Simulation summary

Compound & System & Functional & Remark & IR intensity per cell from the dynamic dipole normal to the surface [km/mol] \\
\hline
α-cristobalite SiO2(101) surface with 4.9 single silanol groups per nm² & band of the bend of CH bonded to two C and Ru (mixed with the C-C stretch of CH bonded to two C and Ru; the highest in wavenumber of 6 such; 2 modes per cell) at the reacting site after the step O-H* + RuCpEt(CO)2 → O-Ru(C5H5)(CO)2* + C2H6, cell area 1.6 nm² & r2SCAN+rVV10 & not checked against measurements; the product may have lower forms & 6.3 \\